Calculated properties

[r2SCAN+U] trigonal MgThNpO6 (space group P-31c): net magnetization = 0.00 μB/atom
[DFT (r2SCAN)] monoclinic Sc2CuSi2 (space group C2/m): elastic stiffness constant C44 = 82.3 GPa, elastic stiffness constant C55 = 77.3 GPa, elastic stiffness constant C66 = 80.6 GPa, elastic stiffness constant C15 = 2.3 GPa, elastic stiffness constant C25 = 5.9 GPa, elastic stiffness constant C35 = 4.3 GPa
[DFT (r2SCAN)] monoclinic Cs3CuCd2F9 (space group C2/m): formation enthalpy = -2.58 eV per atom
[r2SCAN+rVV10] rhombohedral GeSe (space group R-3m): Ge 4s PDOS at E_F (states/eV/Ge atom) = 0.012, Ge 4p PDOS at E_F (states/eV/Ge atom) = 0.014, Se 4p PDOS at E_F (states/eV/Se atom) = 0.023